Li2InGaO4 (I-4), at 6 GPa
functional: PET-OMat-S+D3(BJ) (machine-learned potential)
lowest zone-centre optic mode frequency (negative when imaginary): 132.9 cm^-1

SnGe$_{4}$C (I$\bar{4}$m2, no. 119), under 3 GPa pressure
functional: SOGGA
calculated energy band gap: 0.00 eV